Computed values

potassium silver phosphide (K<sub>3</sub>Ag<sub>3</sub>P<sub>2</sub>) (space group R-3m, no. 166) by DFT-LDA (remark: without LO-TO splitting) => top optical phonon 343 cm-1
RuPdGa<sub>2</sub> intermetallic (space group P4/mmm, no. 123) by PET-MAD-S 1.6 (machine-learned potential) => shear modulus (Hill average) 85.32 GPa, Young's modulus (Hill average) 221.9 GPa, elastic constant C11 306.4 GPa, elastic constant C12 123.9 GPa, elastic constant C13 132.4 GPa, elastic constant C33 278.9 GPa
cadmium zinc sulfide (Cd<sub>3</sub>Zn<sub>4</sub>S<sub>7</sub>) (space group R3m, no. 160) by DFT-LDA => energy of formation -0.79 eV/atom
Si<sub>3</sub>C (space group P-3m1, no. 164) by DFT (PBEsol) => lattice constant a 3.370 Å, lattice constant c 11.78 Å, density 2.760 g/cm³, mean distance to the nearest neighbour 2.017 Å
CrAu<sub>5</sub> intermetallic (space group Cmmm, no. 65), under biaxial strain of -0.75% in the (001) plane by r2SCAN meta-GGA => volume 17.1 Å³/atom
cadmium cobalt tin selenide (CdCoSnSe<sub>4</sub>) (space group I-4, no. 82) by r2SCAN meta-GGA (remark: not the ground state; without LO-TO splitting) => top optical phonon 238 cm-1
ordered Ge<sub>0.5</sub>Si<sub>2.5</sub>C (space group Amm2, no. 38), at 1.5 GPa by DFT-LDA => density of states within about 0.2 eV of the Fermi level 0.146 states/eV per atom
cesium titanium oxide (Cs<sub>2</sub>Ti<sub>2</sub>O<sub>5</sub>) (space group C2/m, no. 12) by r2SCAN+D3(BJ) => energy of formation -2.93 eV/atom
GeBi<sub>4</sub>Te<sub>7</sub> (space group P-3m1, no. 164), under biaxial strain of -1% in the (0001) plane by GFN1-xTB (tight binding) => volume 28.7 Å³/atom
Ga3Al2PAs4 (space group R3m), -0.8% uniaxial strain along [11-20] by HSE06 hybrid DFT => lowest optical phonon at the zone centre (negative if imaginary) 48.94 cm⁻¹
magnesium beryllium mercury sulfide (Mg<sub>2</sub>BeHgS<sub>4</sub>) (space group R3m, no. 160) by PET-OMat-S (machine-learned potential) => shear modulus (Hill average) 19.03 GPa, Young's modulus (Hill average) 51.46 GPa, elastic constant C11 79.65 GPa, elastic constant C12 45.03 GPa, elastic constant C13 39.53 GPa, elastic constant C33 118.8 GPa
lithium tantalum oxide (Li<sub>7</sub>TaO<sub>6</sub>) (space group R3, no. 146), under biaxial strain of +1.2% in the (0001) plane by r2SCAN meta-GGA => volume 9.3 Å³/atom
lithium sodium zinc fluoride (Li<sub>2</sub>NaZnF<sub>6</sub>) (space group Fm-3m, no. 225) by SevenNet-0 (machine-learned potential) => volume 13.5 Å³/atom
Sc<sub>2</sub>HfIr<sub>2</sub> intermetallic (space group P-3m1, no. 164), +0.75% uniaxial strain parallel to [11-20] by DFT (PBEsol) => lowest optical phonon at the zone centre (negative if imaginary) 120.3 cm⁻¹
gallium niobium oxide (GaNbO<sub>4</sub>) (space group F-43m, no. 216), ε = +1.5% along [110], all other strain components zero by N12 => energy relative to the unstrained cell 1.623 meV/atom, uniaxial stress, positive in tension 1.777 GPa
1T-HfS<sub>2</sub> by rVV10 => lowest optical phonon at the zone centre (negative if imaginary) 137.2 cm⁻¹, mean lattice thermal conductivity at 300 K 10.62 W/(m K), lattice thermal conductivity across the c axis at 300 K 14.40 W/(m K), mean lattice thermal conductivity at 300 K with a single isotope of each element 10.68 W/(m K)